First-principles data

When a Te atom occupying a Br lattice site in ZrSe2Br2 (C2/m) (1 out of 12) is calculated with optB86b-vdW, the total spin magnetic moment of the cell is 1 Bohr magnetons and the largest local magnetic moment (spin contribution) is 0.350 Bohr magnetons.
We ran BEEF-vdW on the Pb2Sn4S3Se3 (10-10) surface (P-3m1) (film 3.6 angstroms in thickness) and found that its E_vac − E_CBM is 4.11 eV.
When the RbTlI2 (11-20) surface (R3m) (film 7.4 angstroms in thickness) is calculated with DFT (r2SCAN), the E_vac − E_CBM is 2.08 eV.
When RbSe3 (P-1) is calculated with PET-OMat-S (machine-learned potential), the elastic-constant Debye temperature TD is 103.4 K.
When a slab model of the (100) surface of Pt8Al (~8 Å thick ({110} of the parent cubic lattice), outermost Pt replaced by Cu) is calculated with DFT (PBEsol), the calculated VBM–CBM gap is 0.00 eV.
We ran r2SCAN+rVV10 on Ta2NbSi2 (P4/mbm) (remark: doubtful: it includes the strain energy of another functional's geometry) and found that its ΔEf is -0.63 eV/atom.
When the (11-20) surface of Cs4KH5 (R-3m) (6.5 Å film) is calculated with DFT (PBEsol), the specific surface energy is 0.24 J/m2.
When the Ni2Ge3O8 (110) surface (C2/m) (film 14.6 angstroms in thickness) is calculated with DFT (r2SCAN), the largest local magnetic moment (spin contribution) is 1.679 Bohr magnetons.
We ran DFT (r2SCAN) on a Ca atom occupying a Cu lattice site (site 2 of 2) in kesterite-type Cu2ZnGeTe4 (1 out of 8) and found that its substitution energy is -1.71 eV.
We ran PET-MAD-S 1.6 (machine-learned potential) on Ba2SnBi2 (Cmc21) and found that its ΔEf is -0.87 eV/atom.
We ran DFT (PBEsol) on Mn2FeGe (P4/mmm) and found that its lattice parameter a is 3.626 Å and its c-axis lattice parameter is 3.538 Å.
We ran DFT (r2SCAN) on a slab model of the (001) surface of Au2Cu (about 11 Å thick, with palladium in place of the outermost gold) and found that its vacuum work function is 5.02 eV.